DFT results

Formula	System	Method	Remark	Energy of the initial state relative to the neutral dangling bond alone and HF in the gas [eV]	Energy of the transition state relative to the neutral dangling bond alone and HF in the gas [eV]	Energy of the final state relative to the neutral dangling bond alone and HF in the gas [eV]
near-interface Ge dangling bond with three Ge back-bonds at GeO$_2$/Ge(001)	1.5 Å into the Ge from interface 2, total charge 0, reaction: Ge• + HF → Ge-F + H	DFT (r2SCAN)	one path at one site in one model; the released atom ends up bonded, not free; not checked against measurements	-0.33	1.23	0.76